Crystal & Symmetry & lab value & Functional & Result \\
\hline
Ca$_{2}$TiGeO$_{6}$ & P2$_{1}$/c & - & r²SCAN & calculated density 4.58 g/cc; formation energy ΔE$_{cp}$ relative to the most competing phases 11 meV per atom; E$_{coh}$ per atom 5.94 eV/atom \\
Sc$_{2}$MoO$_{6}$ & P2/c & - & r²SCAN & calculated density 4.81 g/cc; formation energy ΔE$_{cp}$ relative to the most competing phases 27 meV per atom; E$_{coh}$ per atom 6.50 eV/atom \\
Li$_{2}$Mg$_{2}$Rh$_{2}$B & I4/mmm & - & r²SCAN & calculated density 4.09 g/cc; E$_{coh}$ per atom 3.60 eV/atom; density of states at the Fermi energy 0.262 per eV per atom \\
NiBTe3 & P-1 & - & r²SCAN & calculated density 6.30 g/cc; formation energy ΔE$_{cp}$ relative to the most competing phases 53 meV per atom; E$_{coh}$ per atom 3.61 eV/atom; density of states at the Fermi energy 0.34 per eV per atom \\
η-carbide Nb$_{3}$Cr$_{3}$C & - & - & r²SCAN & calculated density 7.81 g/cc; formation energy ΔE$_{cp}$ relative to the most competing phases 139 meV per atom; E$_{coh}$ per atom 5.45 eV/atom; density of states at the Fermi energy 0.19 per eV per atom \\
In$_{2}$O & Pbcm & In2O (phase not stated): density = 6.99 g/cm³ & r²SCAN & calculated density 6.10 g/cc; E$_{coh}$ per atom 3.54 eV/atom; density of states at the Fermi energy 0.14 per eV per atom \\
ordered K$_{0.75}$Na$_{0.25}$AgNO$_{3}$F & Pm & - & r²SCAN & calculated density 3.69 g/cc; formation energy ΔE$_{cp}$ relative to the most competing phases 43 meV per atom; E$_{coh}$ per atom 3.60 eV/atom \\
Mo$_{3}$Te$_{5}$ & P$\bar{1}$ & - & r2SCAN+rVV10 & calculated density 7.50 g/cc; formation energy ΔE$_{cp}$ relative to the most competing phases 32 meV per atom; E$_{coh}$ per atom 4.08 eV/atom; density of states at the Fermi energy 0.18 per eV per atom \\